DFT results

* Ca$_5$GeSe$_6$ (C2/m): r²SCAN+rVV10 Ca phonon band center 179 cm⁻¹, Ge phonon band center 85 cm⁻¹, Se phonon band center 126 cm⁻¹
* praseodymium orthotantalate (PrTaO$_4$) (P2$_1$/c): r²SCAN one-dimensional rms displacement of Pr atoms at 298 K 0.074 Å, one-dimensional rms displacement of Ta atoms at 298 K 0.063 Å, one-dimensional rms displacement of O atoms at 298 K 0.083 Å
* YAg3P2S8 (C2/c): r²SCAN static dielectric constant 10.0
* GeVO4 (Cmmm), at 300 K: r²SCAN+U lattice thermal conductivity κ$_L$ 29 W/(m K), isotopically pure κ$_{ph}$ 29 W/(m K), lattice thermal conductivity of a polycrystal with 100 nm grains 17 W/(m K), lattice component of thermal diffusivity 9.3 mm²/s, C$_V$ per unit volume 3.05 MJ/(m³ K), anharmonic phonon linewidth as a percentage of phonon frequency (weighted by heat capacity) 1.3